DFT results

Calculations on polar orthorhombic (Pca21) ZrO2 with Ce on 6.25% of the cation sites ((111) film at -3% biaxial strain, one quasi-random Zr30Ce2O64 cell) with r2SCAN+rVV10 yield a mean Bader charge of Ce of 2.41 e, a mean Bader charge of Zr of 2.68 e and a mean Bader charge of O of -1.33 e.
Calculations on antipolar orthorhombic (Pbca) HfO2 with Ce on 6.25% of the cation sites (clamped to the polar phase's (111) plane at 0% biaxial strain, in its own lowest orientation, one quasi-random Hf30Ce2O64 cell) with r2SCAN+rVV10 yield a mean Bader charge of Ce of 2.41 e, a mean Bader charge of Hf of 2.73 e and a mean Bader charge of O of -1.36 e.
With r2SCAN+rVV10, we obtain for non-polar orthorhombic (Pbcn) Hf0.5Zr0.5O2 with Ce on 6.25% of the cation sites (clamped to the polar phase's (111) plane at +3% biaxial strain, in its own lowest orientation, one quasi-random Hf15Zr15Ce2O64 cell) a mean Bader charge of Ce of 2.43 e, a mean Bader charge of Hf of 2.74 e, a mean Bader charge of Zr of 2.70 e and a mean Bader charge of O of -1.35 e.